Calculated properties

non-crystalline In–Ga–Zn oxide with [In]:[Ga]:[Zn] = 1:3:6, Zn atom (bonded to 4 O at 1.87 to 2.13 Å), quenched sample no. 7, free of defects
functional: r2SCAN with semicore states
remark: such values missed their lab check; a learned potential made the glass
zinc-67 quadrupolar coupling C_Q: -25.7 MHz

fragmentation of adsorbed MoCl4 into adsorbed MoCl3 and one chlorine adatom on the Si-terminated (112) face of tetragonal MoSi2 with silicon predeposited at an areal density of 16.9 atoms/nm², A = 1.24 nm²
functional: harmonic transition-state theory on optB88-vdW//rev-vdW-DF2
remark: the same calculation in rev-vdW-DF2 missed its lab check on clean surfaces' barriers; the surface itself rearranges; the layer rearranges into a lower form than its reference; the layer has a lower arrangement that the search missed; counts from the reactant's rearranged layer; the barrier may be too low, as DFT didn't follow the whole path; may be too fast, as any rise to the separated fragments isn't counted
decadic logarithm of the forward rate coefficient in s⁻¹ at 200 °C: 11.0
decadic logarithm of the forward rate coefficient in s⁻¹ at 300 °C: 11.3
decadic logarithm of the forward rate coefficient in s⁻¹ at 400 °C: 11.6

bare wurtzite ZnO(10-10) surface, surface O atom (bonded to 3 Zn, and to Hf of the adsorbate; 0.2 Å below the adsorbate-free surface's top heavy atom; one of 2 alike) beside intact adsorbed HfCl4, θ = 0.75 nm⁻²
functional: r2SCAN+rVV10
d_min(O–Zn): 2.01 Å
d_max(O–Zn): 2.07 Å
O–Hf bond length to the adsorbate: 2.01 Å

amorphous In-Ga-Zn oxide (In:Ga:Zn = 3:1:1), O atom (bonded to 3 In and 1 Zn; 3.09 Å from the defect) at an O vacancy holding one H (charge +1; as H on metal; the missing O was bonded to 2 In and 2 Zn; nearest metals Zn at 1.9 Å, Zn at 1.9 Å, In at 2.1 Å, In at 2.5 Å and Zn at 3.7 Å)
functional: r²SCAN
remark: not checked against measurements; a learned potential made the glass; without the cell's charged background, about 0.2 eV higher per unit of positive charge; with the core hole its sign may differ
initial-state contribution to the O 1s binding energy shift from the average over O atoms in the defect-free film: 0.32 eV
ΔEB(O 1s, initial state) with respect to the same site in the defect-free cell: 0.06 eV

hexagonal hafnium diboride [P6/mmm], point defect Ni_Hf
functional: PBEsol on r2SCAN geometries
remark: not checked against measurements; may not be converged with the cell's size
defect formation energy of dissolved Ni, chemical potentials fixed by bulk Ni and bulk Hf: 4.50 eV

bilayer of GaSe-type GaInS2 (S-In-Ga-S from the bottom) on SnS2 in AbC BaaB stacking, stacking order: bottom → top, anions: uppercase, in-plane lattices: strained to match
functional: r2SCAN+rVV10
remark: not checked against measurements
energy relative to AbC AccA stacking: 6.30 meV per unit cell
vdW gap d_vdW (atomic plane to atomic plane): 3.100 Å
potential step ΔV (upper minus lower vacuum): 426.2 mV
rigid-layer shear mode frequency: 15.5 1/cm
wavenumber of the rigid-layer breathing mode: 29.3 1/cm
electron transfer from the bottom layer to the top layer: 0.17 ×10¹² cm⁻²

the reaction Si2H6* → SiH3SiH2* + H* on Ru(10-15) precovered with 8.9 O per nm², 1.35 nm² cell
functional: RPBE//rev-vdW-DF2
remark: it may split as it lands; the search may have missed a lower arrangement of the layer; the barrier may be too low, as DFT didn't follow the whole path; the top lies below the separated reactants or products
intrinsic activation energy of the surface step, from the adsorbed reactant: -0.12 eV

α-cristobalite SiO2(101) with 4.9 single silanols per nm², reaction Y-O-H* + AlMe3 → Y-O-AlMe2* + CH4 (next cycle's ligand exchange; following O-H* + YCp3 → O-Y(C5H5)2* + CpH and then O-Y(C5H5)2* + H2O → O-Y(C5H5)(OH)* + CpH and then O-Y(C5H5)(OH)* + H2O → O-Y(OH)2* + CpH; the grafted Y is bonded to three O and one OH of the surface), 1.63 nm² cell
functional: transition-state theory on HSE06-D3(BJ)//r2SCAN+rVV10
remark: r2SCAN+rVV10 missed its lab check on barriers; a surface group had already gained or lost an atom, unlike in the equation; the starting fragment isn't quite the equation's
log10 k for the surface reaction of the adsorbed reactant (k in s⁻¹, 100 °C): -2.0
log10 k for the surface reaction of the adsorbed reactant (k in s⁻¹, 200 °C): 1.1
log10 k for the surface reaction of the adsorbed reactant (k in s⁻¹, 300 °C): 3.2
log10 k for the surface reaction of the adsorbed reactant (k in s⁻¹, 400 °C): 4.7

sapphire (aluminum oxide), Zn_Al–Zn_Al, charge 0, spin 1, about Ci symmetry, nucleus: O with 3 Al at 1.83 to 1.97 Å and 1 Zn at 2.10 Å, 2.61 Å from the atom with the most spin, mean of 2 alike
functional: PBEsol on HSE06 geometries
remark: HSE06, which gave the structure, may spread the hole too far
¹⁷O isotropic hyperfine coupling constant: -3.18 MHz
electron–nuclear dipolar coupling constant T for ¹⁷O (A∥ = A_iso + 2T): -5.91 MHz
¹⁷O CQ: 1.81 MHz
spin density integrated over the atom's Voronoi cell: 0.074 electrons

gaseous Hf(OMe), name: methoxohafnium
functional: binary-encounter-Bethe (BEB) theory on G0W0 levels//ωB97X-D3(BJ)
remark: not checked against measurements
total electron ionization cross section at 50 eV: 11.7 Å²
total electron ionization cross section at 70 eV: 11.7 Å²
total electron ionization cross section at 100 eV: 10.9 Å²
total electron ionization cross section at 200 eV: 8.38 Å²
total electron ionization cross section at 500 eV: 4.84 Å²
total electron ionization cross section at 1000 eV: 2.92 Å²

amorphous HfO2 with 6.7 F per nm², surface Hf atom (bonded to 6 O, and to F of the adsorbate; 4.0 Å below the adsorbate-free surface's top heavy atom) beside reacted ClF3 (split into ClF2 (on Hf) and F (on Hf)), coverage 0.84 per nm²
functional: PBEsol ΔSCF on r2SCAN+rVV10 geometries
remark: its lab check passed, but had no case like this; one small patch, and a learned potential made the glass; the surface is metastable, as it has a lower form; its calibration, in a metal, may not carry over; other products may be lower; less sure for a transition metal in a compound
EB(Hf 4f7/2) (adsorbate-free surface E_vac = 0, calibrated to one experimental line): 21.55 eV

wurtzite aluminum nitride [P63mc], Ti_Al–O_N, charge +1, spin 1/2, about Cs symmetry, nucleus: Al with 3 N at 1.85 to 1.88 Å and 1 O at 1.93 Å, 3.08 Å from the atom with the most spin
functional: HSE
remark: the isotropic part lacks core polarization
principal ²⁷Al hyperfine coupling of smallest magnitude: 3.56 MHz
²⁷Al principal hyperfine constant Aii (middle in magnitude): 3.79 MHz
largest-magnitude principal value of the ²⁷Al hyperfine tensor: 5.26 MHz

substitutional P on an In site near the Al2O3/InP(001) interface with In-terminated InP, 0.9 Å into the InP from interface 1, the upper cation-terminated (001) face of InP against Al2O3, at a site bonded to 2 O + 2 P, Fermi level at the VBM of InP, against black P and tetragonal In
functional: HISS
remark: one site in one model; includes a wider rearrangement of the stack; not converged with the cell's size; a hybrid's energy for a metal is a doubtful reference; not checked against measurements
E_form(q = -1): 2.84 eV

pre-reactive complex for the protonolysis reaction Ta(CH3O)5 + HCOOH → Ta(CH3O)4(HCOO) + CH3OH in the gas phase, S = 0
functional: ωB97X-D3(BJ)
tantalum–oxygen distance for the bond that the reaction cleaves: 1.98 Å
MBO of the Ta–O bond that breaks in the reaction: 0.85
hydrogen–oxygen distance for the bond that the reaction cleaves: 1.00 Å
MBO of the H–O bond that breaks in the reaction: 0.87
Ta–O separation for the bond created by the reaction: 3.89 Å
MBO(Ta–O) for the bond formed during the reaction: 0.00

N on O's site near the interface of SiO2 on the polar faces of GaN, 2.6 Å into the amorphous SiO2 from interface 2, the N face, (000-1), of GaN against SiO2, at a site bonded to 2 Si
functional: HSE
remark: one site in one model
spin-only total magnetic moment of the supercell, charge state +3: 0.00 μ_B
distance from the N atom to its nearest bonded neighbor, O, in the +3 charge state: 1.183 Å
q_IAO(N), charge state +3: -0.05 e

bare Ta(110) substrate, ordered monolayer of the alkyne C6H10 (R-C≡CH → RCC* + ½ H2, R = butyl), 5.21 molecules per square nanometre, with 2 in the computational cell
functional: BEEF-vdW on rev-vdW-DF2 geometries
remark: this kind of calculation missed its lab check; such changes were mostly too negative
ΔΦ: -0.79 eV

m-phase HfO2(010) film between TiN(001) contacts, Ti atom (bonded to 5 N at 2.06 to 2.12 Å; 2.2 Å from the defect's centre; 2.1 Å into the electrode from the electrode's outer plane) at an N vacancy (4.2 Å into the electrode from the electrode's outer plane) in a stack
functional: LAK ΔSCF on r2SCAN geometries
remark: atoms' shifts narrowly missed their lab check; one small model of the interface; the stack has a lower, rebuilt form
Ti 2p core-level shift (CLS) referenced to the same atom in the defect-free cell: -0.17 eV

hexagonal wurtzite CdSe (P6₃mc) containing 2.4×10²⁰ Al per cm³ on Cd sites, 1.39% of them, periodic dopant array, charge state q = 0, cell fixed to the undoped r2SCAN+rVV10 lattice, no SOC
functional: r²SCAN
remark: the same calculation in HSE06 missed its lab check
c-axis optical effective mass of the undoped host at the same electron density in the rigid-band approximation: 0.243 m_0
optical effective mass normal to c of the undoped host at the same electron density in the rigid-band approximation: 0.270 m_0

transition state for diffusion of O into the Si-terminated C49-TiSi2(021) surface, axes a < c < b, the most weakly bound atom of an adsorbed layer of 4.9 O atoms/nm² (4 per cell), with the others left on the surface, between its most stable site on the surface and that up to 2.37 Å deep
functional: rev-vdW-DF2
remark: the real surface would probably be partly covered by its own adatoms
z(O) − z(top atoms of clean surface): -1.38 Å
O–Si nearest-neighbour distance: 1.68 Å
O–Ti nearest-neighbour distance: 1.85 Å
d(O–O) to the nearest other atom of the adlayer: 2.69 Å
O Bader charge: -1.42 e

the gas-phase insertion Ti(CH3)Cl3 + SiF2 → Ti(SiClF2)(CH3)Cl2
functional: ωB97M-V//ωB97X-D3(BJ)
remark: this method missed its lab check on transition metals' reaction enthalpies
298 K reaction enthalpy: -41.2 kJ/mol
Gibbs free energy change for the reaction at 100 °C and 1 bar: 19.6 kJ/mol
Gibbs free energy change for the reaction at 200 °C and 1 bar: 37.1 kJ/mol
Gibbs free energy change for the reaction at 300 °C and 1 bar: 54.6 kJ/mol
Gibbs free energy change for the reaction at 400 °C and 1 bar: 72.0 kJ/mol

OH(ads) → H(ads) + O(ads) on Si-terminated HfSi(210) in the b < c < a axis setting
functional: harmonic transition-state theory on r2SCAN+rVV10//rev-vdW-DF2
remark: the same calculation in rev-vdW-DF2 missed its lab check on barriers
decadic logarithm of the forward rate coefficient in s⁻¹ at 200 °C: 0.7
decadic logarithm of the forward rate coefficient in s⁻¹ at 300 °C: 2.7
decadic logarithm of the forward rate coefficient in s⁻¹ at 400 °C: 4.1
log₁₀(k_−1/s⁻¹), reverse step, per site with θ = 1 for each reacting adsorbate, T = 300 °C: -3.6

amorphous In-Ga-Zn oxide (In:Ga:Zn = 1:2:1), O atom (bonded to 3 Ga and 1 Zn; 3.17 Å from the defect) at an O vacancy (charge +2; the missing O was bonded to 1 In and 2 Ga; nearest metals In at 2.4 Å, Ga at 2.4 Å, Zn at 2.7 Å, Zn at 2.8 Å and Zn at 3.0 Å)
functional: HSE06 on r2SCAN geometries
remark: such values missed their lab check; a learned potential made the glass; the sign means little, as η is near 1
C_Q (e²qQ/h) of ¹⁷O: -1.74 MHz

a-In-Ga-O (cation ratio In:Ga = 3:1), O atom (bonded to 3 In; to 2 In and 1 Ga without the defect; 3.06 Å from the defect) at interstitial H (charge +1; as a hydroxyl; nearest metals In at 2.4 Å, In at 2.6 Å, Ga at 2.8 Å, In at 2.8 Å and In at 3.0 Å)
functional: r²SCAN
remark: not checked against measurements; a learned potential made the glass; includes a lasting rearrangement of the glass; without the cell's charged background, about 0.2 eV higher per unit of positive charge; with the core hole its sign may differ
initial-state contribution to the O 1s binding energy shift from the average over O atoms in the defect-free film: -0.44 eV
ΔEB(O 1s, initial state) with respect to the same site in the defect-free cell: -0.49 eV

monoclinic Al7GaN8 [Cm], point defect Li_Al, alloy with ordered site occupancy, 2a crystallographic site with 4 adjacent nitrogen atoms, 1.90 Å away on average
functional: HSE
remark: a lower state may be missing; the host's gap may be too narrow
(1−/2−) thermodynamic transition level above the valence band edge: 1.74 eV
(1−/2−) thermodynamic transition level below the conduction band edge: 3.49 eV

interstitial Zn near a-SiO2 on a-InGaZnO4, model 2, 3.9 Å into the amorphous SiO2 from interface 2, bonded to 3 O at charge +2, unbonded at charge 0
functional: TASK
remark: one site in one model; one charge is only metastable; not converged with the cell's size; its depth differs with its charge; the same calculation in HSE06 missed its lab check
trap energy ET − EV for the +2/+1 transition, with respect to the a-InGaZnO4 valence band: 2.82 eV
trap energy ET − EV for the +2/0 transition, with respect to the a-InGaZnO4 valence band: 3.00 eV

interstitial H in amorphous In-Ga-Sn-Zn oxide (In:Ga:Sn:Zn = 2:1:1:2)
functional: HSE06 (relaxed in HSE06)
remark: a learned potential made the glass; not checked against measurements; the RPA puts such levels lower in energy; some of its traps are shallow in r2SCAN, and may ionise in a larger cell
std. dev. of the charge-state transition level ε(+1/-1) over sites: 0.22 eV
σ[ε(+1/-1)] over sites, any downhill hops included for each charge state: 0.23 eV

reactant complex of the gas-phase protolysis MgCp2 + N2H4 → Mg(NH2NH)Cp + CpH, S = 0
functional: PBE0-D3(BJ)//ωB97X-D3(BJ)
remark: not checked against measurements
enthalpy change from the free reactants at 298 K: -40.3 kJ/mol

the gas-phase protolysis Ga(C2H5)2I + HI → Ga(C2H5)I2 + C2H6
functional: transition-state theory with Eckart tunneling on PW6B95-D3(BJ)//ωB97X-D3(BJ)
remark: the same calculation in ωB97M-V missed its lab check on rates
log10 k at 100 °C (high-pressure limit, k in cm³ molecule⁻¹ s⁻¹): -17.4
log10 k at 200 °C (high-pressure limit, k in cm³ molecule⁻¹ s⁻¹): -16.6
log10 k at 300 °C (high-pressure limit, k in cm³ molecule⁻¹ s⁻¹): -16.1
log10 k at 400 °C (high-pressure limit, k in cm³ molecule⁻¹ s⁻¹): -15.6

hydroxylated rutile-phase SnO2(110) with 4.7 on-top OH and 4.7 bridging OH per square nanometre, adsorbed product of the step OH* + MeSO3H → O3SMe* + H2O, θ = 0.78 nm⁻²
functional: r2SCAN on r2SCAN+rVV10 geometries
remark: the product may have lower forms
adsorbate-induced vacuum level shift relative to the adsorbate-free surface: 0.02 eV

C [Fd-3m], As on C's site next to interstitial H, net spin 0 μB at charge +2 and 1 μB at charge +1
functional: DD-r2SCAN
remark: the pair isn't bound at some charges; such barriers missed their lab check, and real ones can be far lower
classical hole trapping barrier from configuration-coordinate potential energy curves, defect charge +1 before capture: 0.45 eV

rutile GeO2 [P42/mnm], Ca on Ge's site
functional: HSE
zero-phonon line for electron capture in charge state -1: 2.93 eV
Franck-Condon shift dFC for capture of an electron by a center of charge -1: 1.34 eV
⟨ħω⟩ (e⁻ capture, initial q = -1): 61 meV
lower-bound Huang-Rhys factor for capture of an electron by the defect with charge -1: 21.8
classical energy barrier to non-radiative electron capture by the defect in charge state -1: 0.47 eV
vertical emission energy for radiative electron capture by the -1 state: 1.59 eV

tetragonal hafnium silicate [I41/amd], Zr diffusing interstitially, path: the lowest for long-range travel along one line, charge +4
functional: GGA-PBEsol
remark: a rival form or path lies close; not checked against measurements
lowest principal value of the elastic dipole difference, saddle point minus orientation-averaged ground state (positive = expansive): -19.5 eV
intermediate principal value of the saddle-point elastic dipole tensor relative to the orientation-averaged ground state (positive = expansive): 5.9 eV
largest eigenvalue of ΔPij = Pij(saddle) − ⟨Pij(ground state)⟩ averaged over orientations (positive for lattice expansion): 11.0 eV